We ran HSE06 + transition-state theory with r2SCAN prefactors on H2 as a molecular interstitial in a low-density model of amorphous InGaZnO4 at 5.53 g/cm³ (void-adjacent site average) (remark: a learned potential made the glass; not checked against measurements) and found that its log10 of the lowest-barrier hop's rate per second (charge 0, H2 moves to another place, at 100 °C) is 3.4, its log10 of the lowest-barrier hop's rate per second (charge 0, H2 moves to another place, at 250 °C) is 5.8 and its log10 of the lowest-barrier hop's rate per second (charge 0, H2 moves to another place, at 400 °C) is 7.2.